## MoCl5* → MoCl4* + Cl* on tetragonal MoSi2(112), Si-terminated, 6.5 CH3 nm⁻² precoverage, A = 1.24 nm²
rev-vdW-DF2 results
remark: the layer has a lower arrangement that the search missed; the surface itself rearranges; may include a further rebuilding of the surface
molybdenum-chlorine distance in the activated complex (bond being broken): 2.99 Å
abs(ν_imag) at the TS, rigid slab: 97 cm-1
net QTAIM charge on the adsorbate in the transition state: -0.71 e
ZPE correction to the forward barrier: -0.01 eV